Rb2SbB3O8 (P21/c)
functional: DFT-r2SCAN
hole mass 6° off the a-axis: 9.4 mₑ
b-axis hole mass mh,b: 36 mₑ

Ag3(NO3)2(N3) (Cmc2_1)
functional: DFT-r2SCAN
hole eff. mass (c direction): 1.1 mₑ
b-axis hole mass mh,b: 6.4 mₑ
mh* along a: 20 mₑ

C12H10Cl2N2O4Pd (P-1)
functional: r2SCAN+rVV10
hole mass 5° off the a-axis: 1.7 mₑ
effective hole mass along a direction 14 degrees from the crystallographic b axis: 11 mₑ

NaPdPS4 (I4/mcm)
functional: DFT-r2SCAN
ab-plane hole mass: 1.9 mₑ
hole eff. mass (c direction): 1.2 mₑ

Tl3Dy2AcTe6 (C2/m)
functional: r2SCAN+rVV10
hole effective mass at 6° from the normal to the ab plane: 0.19 mₑ
b-axis hole mass mh,b: 0.28 mₑ
hole mass 6° off the a-axis: 0.29 mₑ

Tl2NiCl2F2 (C2/m)
functional: r2SCAN+U+rVV10
hole mass 2° off the a-axis: 0.83 mₑ
hole effective mass at 2° from the normal to the ab plane: 2.8 mₑ
b-axis hole mass mh,b: 3.8 mₑ

Na4Be3O5 (C2/c)
functional: DFT-r2SCAN
hole mass along an axis tilted 3° from [101]: 3.5 mₑ
hole mass along an axis tilted 6° from [10−1]: 9.0 mₑ
b-axis hole mass mh,b: 9.2 mₑ

C14H20O2S (P1)
functional: r2SCAN+rVV10
hole mass along an axis tilted 7° from [110]: 2.2 mₑ
effective hole mass along a direction tilted 23° from the normal to the b–c plane: 32 mₑ

CuMgMn4O8 (P1)
functional: r2SCAN+U
hole mass along an axis tilted 20° from [101]: 1.7 mₑ
hole mass along an axis tilted 26° from [1−10]: 4.2 mₑ
hole mass along an axis tilted 15° from [11−1]: 14 mₑ

RuOF2 (P2_1)
functional: DFT-r2SCAN
b-axis hole mass mh,b: 1.8 mₑ
hole mass along an axis tilted 22° from [101]: 11 mₑ

HgFe2Cl8 (C2/m)
functional: r2SCAN+U+rVV10
b-axis hole mass mh,b: 1.2 mₑ
hole mass along an axis tilted 16° from [10−1]: 3.0 mₑ

KNa2PuO5 (Immm)
functional: DFT-r2SCAN
b-axis hole mass mh,b: 3.1 mₑ
mh* along a: 7.4 mₑ
hole eff. mass (c direction): 8.4 mₑ

Y6PoO12 (R-3)
functional: DFT-r2SCAN
ab-plane hole mass: 3.6 mₑ
hole eff. mass (c direction): 17 mₑ

Hf(H2PO4)(PO4)·2H2O (P2_1)
functional: r2SCAN+rVV10
b-axis hole mass mh,b: 2.5 mₑ
mh* along a: 19 mₑ

Na2LiCoF6 (I4/m)
functional: r2SCAN+U
ab-plane hole mass: 4.5 mₑ
hole eff. mass (c direction): 28 mₑ

Tl2NdBiS4 (P2/m)
functional: r2SCAN+rVV10
hole effective mass at 6° from the normal to the ab plane: 0.30 mₑ
b-axis hole mass mh,b: 0.53 mₑ
hole mass 6° off the a-axis: 0.55 mₑ